N dangling bond (backed by two Si) with Se in place of the N near the interface of nitrided SiO2 on Si(110), 0.2 Å into the Si from interface 2; r2SCAN (remark: one site in one model; the defect moves or rebonds away from this site; not checked against measurements); passivation reaction energy (negative if exothermic) exchanging atoms with trigonal Se and N2 molecules (Fermi level at mid-gap of Si): 0.96 eV